[r2SCAN meta-GGA] LiScFe2P2 (lithium scandium iron phosphide) in Pmn21, #31: magnetic moment per atom = 0.00 Bohr magnetons per atom
[r2SCAN+rVV10] NiMnO3 (nickel manganese oxide) in Cmcm, #63 (remark: the magnetic order is undecided): magnetic moment per atom = 0.20 Bohr magnetons per atom [observed: NiMnO3 (R-3): saturation moment per atom 0.152 μB (0 K)]